At the DD-r²SCAN level, In on Hf's site next to a vacancy of O in monoclinic HfO2 (space group P21/c) (in its lowest form at each charge) (remark: the supercell may bias an open shell's anisotropy; not checked against measurements) shows a sensitivity of the defect formation energy to biaxial tensile strain in the (001) plane, charge state +2, electron chemical potential at the VBM of -19 meV/% and a formation energy strain slope, uniaxial tension ∥ [100], q = +2, E_F − E_VBM = 0 of 7 meV/%.
At the r²SCAN level, Zr substituting for Al complexed with N substituting for O in alpha-alumina (space group No. 167) (lowest-energy structure taken separately for each charge) (remark: the supercell may bias an open shell's anisotropy; not checked against measurements) shows a sensitivity of the defect formation energy to biaxial tensile strain in the (001) plane, charge state -1, electron chemical potential at the VBM of -526 meV/%, a lowest slope of formation energy vs. tensile strain among defect orientations, uniaxial stress along [100], charge -1, Fermi level at the valence band maximum of -202 meV/% and a maximum strain derivative of the defect formation energy over orientations, uniaxial tension along [100], charge state -1, Fermi level at the VBM of -158 meV/%.
According to HSE06, Fe substituting for Hf in hafnon (hafnium silicate) (lowest-energy structure taken separately for each charge) (remark: the supercell may bias an open shell's anisotropy; not checked against measurements) has a sensitivity of the defect formation energy to biaxial tensile strain in the (001) plane, charge state -2, electron chemical potential at the VBM of -49 meV/% and a formation energy strain slope, uniaxial tension ∥ [100], q = -2, E_F − E_VBM = 0 of -24 meV/%.
According to DD-r²SCAN, N substituting for O complexed with Hf substituting for Si in alpha-quartz silica (lowest-energy structure taken separately for each charge) (remark: the supercell may bias an open shell's anisotropy; depends on the cell's size; not checked against measurements) has a sensitivity of the defect formation energy to biaxial tensile strain in the (001) plane, charge state +2, electron chemical potential at the VBM of -50 meV/%, a lowest slope of formation energy vs. tensile strain among defect orientations, uniaxial stress along [100], charge +2, Fermi level at the valence band maximum of -114 meV/% and a maximum strain derivative of the defect formation energy over orientations, uniaxial tension along [100], charge state +2, Fermi level at the VBM of 86 meV/%.